DFT results

According to optB88-vdW, a Cd-for-Ga substitution (Cd_Ga) (12-fold site) in LaCu4Ga6 in P-6m2 (1 in 18) (remark: doubtful: it includes the strain energy of another functional's geometry) has a substitution energy of 0.29 eV.
According to PBEsol, Zr substituting for Hf in HfV2O7 in Pa-3 (1 in 4) has a substitution energy of 0.18 eV.
At the MACE-MPA-0 (machine-learned potential) level, Ba substituting for K in K2TcF6 in P-3 (1 in 6) shows a substitution energy of -2.37 eV.
At the PET-OMat-S (machine-learned potential) level, a Se-for-As substitution (Se_As) (site 1 of 2) in In2Al2PAs3 in Amm2 (1 in 12) shows a substitution energy of -0.34 eV.
At the PET-OMat-S (machine-learned potential) level, an Al-for-In substitution (Al_In) (10-fold site) in Ba4SrIn6 in P-6m2 (1 in 18) shows a substitution energy of 0.47 eV.
At the r2SCAN level, a Ti-for-Ta substitution (Ti_Ta) (8-fold site) in TaMo in I4/mmm (1 in 16) shows a substitution energy of 0.21 eV.
According to PET-MAD-S 1.6 (machine-learned potential), an Al-for-Si substitution (Al_Si) (site 2 of 2) in CaZrIr4Si4 in P4/mmm (1 in 16) has a substitution energy of 0.57 eV.
At the r2SCAN level, a Bi-for-Sb substitution (Bi_Sb) in In3AlP3Sb in Pm (1 in 4) shows a substitution energy of 0.63 eV.
At the r2SCAN+D3(BJ)-ATM+SOC level, a P-for-Se substitution (P_Se) (5-fold site) in SrYAgSe3 in Cmcm (1 in 18) (remark: doubtful: it includes the strain energy of another functional's geometry) shows a substitution energy of 2.60 eV.
At the BEEF-vdW level, an As-for-Ge substitution (As_Ge) in Hf2PdGe2 in P4/mbm (1 in 12) (remark: doubtful: it includes the strain energy of another functional's geometry) shows a substitution energy of 0.10 eV.
At the r2SCAN level, Cl substituting for O (site 2 of 6) in Ca4LaB3O10 in Cm (1 in 20) shows a substitution energy of 5.00 eV.
At the WC level, an Al-for-Si substitution (Al_Si) in Ti3Si in Cmcm (1 in 8) (remark: doubtful: it includes the strain energy of another functional's geometry) shows a substitution energy of 1.01 eV.
At the HSE06 level, a Sn-for-In substitution (Sn_In) (next to 4 In and 8 Ti) in Ti5In3 in Cmmm (1 in 12) shows a substitution energy of -0.21 eV.
At the r2SCAN level, Pt substituting for Ta in TaCr2 in Fd-3m (1 in 8) shows a substitution energy of 0.08 eV.
According to PBEsol, a Ti-for-Nb substitution (Ti_Nb) (next to 3 C and 3 N) in Zr3Nb2CN4 in Cm (1 in 6) has a substitution energy of -0.90 eV.
According to rVV10, Rh substituting for Os (site 2 of 2) in OsSi2 in Cmce (1 in 8) (remark: doubtful: it includes the strain energy of another functional's geometry) has a substitution energy of 0.47 eV.
According to PBEsol, a Hf-for-Sc substitution (Hf_Sc) in Li2YScSe4 in P2/m (1 in 4) has a substitution energy of 1.31 eV.
According to LDA, a Si-for-P substitution (Si_P) in NaHgPO4 in Cmcm (1 in 4) (remark: doubtful: it includes the strain energy of another functional's geometry) has a substitution energy of 1.59 eV.
At the PBEsol level, a S-for-As substitution (S_As) (site 1 of 2) in In3PAsSb in Pm (1 in 4) (remark: doubtful) shows a substitution energy of -0.20 eV.
At the AM05 level, a Ta-for-Ca substitution (Ta_Ca) (8-fold site) in Ca3Ir2Si4 in C2/m (1 in 9) (remark: doubtful: it includes the strain energy of another functional's geometry) shows a substitution energy of 1.80 eV.
At the r2SCAN+rVV10 level, a Si-for-W substitution (Si_W) in SrWO4 in C2/c (1 in 4) shows a substitution energy of 3.48 eV.
According to r2SCAN+SOC, a Ti-for-Mo substitution (Ti_Mo) (site 2 of 2) in Mo2Ir5Pt in Amm2 (1 in 8) (remark: doubtful: it includes the strain energy of another functional's geometry) has a substitution energy of -2.16 eV.
At the PET-OMat-S (machine-learned potential) level, a B-for-Ge substitution (B_Ge) (site 2 of 3) in ordered Sn0.25Ge0.75Te in Pm (1 in 12) (remark: doubtful: it includes the strain energy of another functional's geometry) shows a substitution energy of 2.44 eV.
According to OFR2, a Ge-for-As substitution (Ge_As) in RuPdAs in F-43m (1 in 16) (remark: doubtful: it includes the strain energy of another functional's geometry) has a substitution energy of 0.05 eV.
At the rev-vdW-DF2 level, Ta substituting for Zr in C15 ZrMo2 in Fd-3m (1 in 8) (remark: doubtful: it includes the strain energy of another functional's geometry) shows a substitution energy of 0.56 eV.
According to rSCAN, an As-for-Si substitution (As_Si) in wadsleyite (Mg2SiO4) in Imma (1 in 4) (remark: doubtful: it includes the strain energy of another functional's geometry) has a substitution energy of 6.49 eV.
At the HSE06 level, a Mo-for-Ta substitution (Mo_Ta) in TaNb5C3 in R3 (1 in 4) shows a substitution energy of 1.02 eV.
According to r2SCAN+rVV10, a Sr-for-Cs substitution (Sr_Cs) (5-fold site) in Cs3MnO3 in P1 (1 in 12) (remark: doubtful: it includes the strain energy of another functional's geometry) has a substitution energy of -0.66 eV.
At the HSE06 level, a Mn-for-Ir substitution (Mn_Ir) in TaMoIr2 in P4/mmm (1 in 16) (remark: doubtful) shows a substitution energy of 1.59 eV.
At the PBEsol level, a Hf-for-Sr substitution (Hf_Sr) in SrRuO3 in I4/mcm (1 in 8) (remark: doubtful) shows a substitution energy of -0.48 eV.
According to r2SCAN+D3(BJ)-ATM, Ge substituting for S in beta-GaS in P63/mmc (1 in 16) has a substitution energy of 3.60 eV.
According to LDA, a Cl-for-N substitution (Cl_N) in Sc4NS in C2/m (1 in 6) (remark: doubtful: it includes the strain energy of another functional's geometry) has a substitution energy of 1.71 eV.